Computed values

trigonal copper nickel chromium fluoride CuNiCrF₆ (#150) was studied in PBE+U, where its atomic volume equals 11.9 A^3/atom.
hexagonal intermetallic Pd₂CuBi (#187) was studied in LAK, where its atomic volume equals 21.2 A^3/atom.